DFT (PBEsol) run on PtIn [P6/mmm] finished: electrical resistivity of a square nanowire 8 nm wide at 300 K = 7.0 uOhm cm
r2SCAN+rVV10 run on ScNiSn [Pnma] finished: net spin moment = 0.00 μB/atom
r2SCAN+U run on CoSr2SbO6 [I4/mmm] finished: mass density = 6.05 g/cm^3
HSE06 hybrid DFT run on HgSrCl4 [I41/a] finished: calculated bandgap energy = 4.16 eV
DFT (PBEsol) run on Y4BCF [R-3m] finished: mass density = 4.91 g/cm^3, electronic density of states at the Fermi level N(EF) = 0.45 per eV per atom
HSE06+D3 run on NH4NO2 [Imm2] finished: mean atomic volume = 10.7 Å³ per atom
r2SCAN+rVV10 run on RhVO4 [I41md] finished: net spin moment = 0.00 μB/atom
HSE06 with spin-orbit coupling run on BaHI [P-6m2] finished: ΔE_valley (VBM, HSE06) = 0.000 meV